{"formula": "SrInSn", "sg": "Pnma, #62", "xc": "WC", "calculated bandgap [eV]": 0.0}
{"formula": "TiCuAl2", "sg": "R3m", "xc": "PET-OMat-S (machine-learned potential)", "C44 [GPa]": 43.47, "Poisson's ratio (Hill)": 0.334, "longitudinal wave velocity of the polycrystalline aggregate [km/s]": 5.815, "transverse elastic wave velocity in the polycrystal [km/s]": 2.905, "θ_D^el [K]": 390.7}
{"formula": "AgV2Sb3", "sg": "P-4m2, #115", "case": "lattice parameters set to AgHf2Sb3 values", "xc": "r2SCAN", "remark": "doubtful", "DOS within ~0.2 eV of E_F [states/eV per atom]": 0.654, "degree of spin polarisation around E_F [%]": 25.79}
{"formula": "IrPtGeSi", "sg": "Pmn2_1, #31", "xc": "PBE", "volume [Å³/atom]": 16}
{"formula": "ZrV5CN5", "sg": "P3m1, #156", "case": "under biaxial strain of -1% in the (0001) plane", "xc": "PET-OMat-S (machine-learned potential)", "volume [Å³/atom]": 9}
{"formula": "GaAl5P6", "sg": "Cm, #8", "case": "under biaxial strain of +3% in the (100) plane", "xc": "LDA", "harmonic mean of the directional hole effective masses [m_e]": 0.297}
{"formula": "molybdenum(IV) selenide", "case": "ultrathin sheet, lattice parameters set to MoS2 values", "xc": "PBE", "effective mass of electrons [m_e]": 0.54}
{"formula": "WRuIr2", "sg": "Pmm2, #25", "case": "+1% strain applied along the [001] axis", "xc": "r²SCAN+rVV10", "DOS within ~0.2 eV of E_F [states/eV per atom]": 0.532, "average Fermi velocity [10⁵ m/s]": 5.349}
{"formula": "VZn2Ge", "sg": "P4/mmm, #123", "xc": "PBE", "magnetic moment per atom [μB/atom]": 0.2}
{"formula": "PbGe", "sg": "R-3m, #166", "xc": "PBE", "volume [Å³/atom]": 30}
{"formula": "orthorhombic molybdenum hemicarbide", "case": "[100] axis strained by +3%, remaining dimensions unchanged", "xc": "PBE", "⟨d_NN⟩ [angstrom]": 2.116, "minimum distance from Mo to its nearest neighbors [angstrom]": 2.116, "distance from Mo to its farthest first-shell neighbor [angstrom]": 2.142}
{"formula": "Ru2NiAl3", "sg": "Pmmm, #47", "case": "+2.25% strain applied along the [100] axis", "xc": "PBE", "DOS within ~0.4 eV of E_F [states/eV per atom]": 0.369, "strain energy [meV/atom]": 4.874, "uniaxial stress σ (positive in tension) [GPa]": 5.140}